Calculated properties

KBrCl2 (space group R-3m, #166) / PBEsol / lowest optical phonon at the zone centre (negative if imaginary) 77.47 cm⁻¹ / mean electronic relative permittivity 2.624 / long-wavelength refractive index (mean over directions) 1.620 / birefringence (extraordinary less ordinary index) 0.568
SnPtO4 (space group P2/m, #10) / PBEsol / transverse speed of sound in a polycrystal 3.139 km/s / elastic Debye temperature 462.8 K
Ba3WO6 (tribarium tungstate) (space group R-3, #148) / PBEsol / mean electronic relative permittivity 4.187 / long-wavelength refractive index (mean over directions) 2.046 / birefringence (extraordinary less ordinary index) -0.050
HgZn4SSe4 (space group R3m, #160) / r2SCAN / lowest optical phonon at the zone centre (negative if imaginary) 21.85 cm⁻¹
SrAg2GaSn (space group Imm2, #44) / PBEsol / energy of formation -0.36 eV per atom
HfTaAlC (space group P-6m2, #187), cell parameters taken from TiTaAlC / PBEsol / resistivity at 300 K 21.1 μΩ cm
MgCdB4C4 (space group P2/m) / PBEsol / volume 9.9 Å³ per atom
PbGeTe3 (space group P-31m) / r²SCAN+rVV10 / calculated band gap 0.00 eV
ordered In0.5Ga0.5Sb (space group P3m1, #156) / LDA / volume 30.8 Å³ per atom
Pb3ZnSn2S6 (space group C2/m, #12) / PBEsol / density 6.568 g/cm³ / mean distance to the nearest neighbour 2.627 Å / lattice constant a 17.84 Å / lattice constant b 4.086 Å / lattice constant c 8.155 Å / β of the conventional cell 108.2 °
Y2AlSi2 (space group Immm, #71), (001)-plane biaxial strain: +1%, cell clamped out of plane / HISS / lowest optical phonon at the zone centre (negative if imaginary) 144.9 cm⁻¹
BaVF6 (space group R-3m) / PBEsol / lowest optical phonon at the zone centre (negative if imaginary) 19.66 cm⁻¹
Sr4O2IBr3 (space group Cm, #8) / r2SCAN / density 4.336 g/cm³ / mean distance to the nearest neighbour 2.701 Å / lattice constant a 14.26 Å / lattice constant b 6.392 Å / lattice constant c 7.257 Å / β of the conventional cell 119.9 °
ordered VSi0.75Ge0.25 (space group R3, #146) / HSE06 / bulk modulus 195 GPa
Ba2Ca2Au4AsP3 (space group Cm, #8) / vdW-DF-C09 (remark: doubtful: it includes the strain energy of another functional's geometry) / energy of formation -0.93 eV per atom
ordered TlI0.5Cl0.5 (space group Amm2, #38) / rVV10 (remark: without LO-TO splitting) / top optical phonon 108 cm⁻¹
alpha-rubidium azide (space group I4/mcm, #140) / LDA / calculated smallest direct gap 4.108 eV
In2AlPSb2 (space group Cm, #8) / r2SCAN / calculated smallest direct gap 0.656 eV
LaRhNi (space group Imma, #74) / PBEsol / volume 16.9 Å³ per atom
Be2SnGeP4 (space group I-4, #82) / HSE06 / calculated band gap 1.65 eV
HfZr2Ti3Al6 (space group C2/m) / r2SCAN / density of states within about 0.4 eV of the Fermi level 0.747 states/eV per atom / highest zone-centre vibration of the computed cell 319.5 cm⁻¹ / energy of mixing from HfTiAl2 and ZrTiAl2 in the P4/mmm structure 0.245 meV/atom
Cs2H2FCl3 (space group Fmm2), -2.4% uniaxial strain along [100] / PBEsol / volume 26.9 Å³ per atom
Co7Au (space group Fm-3m, #225) / PBEsol / calculated band gap 0.00 eV
ScCoIr2B2 (space group Cccm, #66) / HSE03 / density of states within about 0.4 eV of the Fermi level 0.275 states/eV per atom
CsTaAs2 (space group I-42d, #122) / rSCAN (remark: doubtful: the gap is so narrow that the bands may be inverted) / hole mass (harmonic mean over directions) 0.177 m_e
HfZrTa2Si2 (space group I4mm, #107) / PET-OMAD-S (machine-learned potential) / energy of formation -0.74 eV per atom
La2ScSbTe6 (space group Cm) / r²SCAN+D3(BJ) / mean electron mass 0.71 electron masses
ordered InP0.2As0.8 (space group I-4m2, #119) / PET-OMAD-S (machine-learned potential) / energy of formation -0.20 eV per atom
NaTe (space group R3m, #160) / HSEsol / calculated band gap 0.83 eV
SrCa2O3 (space group P-3m1, #164) / HSE06+BSE / refractive index at 589 nm with excitons 2.027
Si (elemental silicon) (space group Ia-3, #206), uniaxial strain ∥ [001]: +3% / GFN1-xTB (tight binding) / energy relative to the unstrained cell 6.460 meV/atom / uniaxial stress, positive in tension 3.510 GPa
YZr3 (space group Pmm2) / rMS-RPBEl / energy of formation 0.07 eV per atom